[r2SCAN+rVV10 with dielectric-dependent hybrid r2SCAN band edges] SnS (100) (Pnma)/SnO₂ (110) (P4₂/mnm) junction (remark: this method missed its lab check): valence-band edge of SnS above that of SnO₂ = 3.30 eV, conduction-band edge of SnS above that of SnO₂ = 0.61 eV
[r2SCAN+rVV10] Pm-3m K3AuO(110) on Pnnm FeP2(010): work per unit area to separate the interface into two free surfaces = 0.49 J/m², minimum atom–atom distance between film and substrate = 3.13 Å, interfacial dipole = -3.41 eV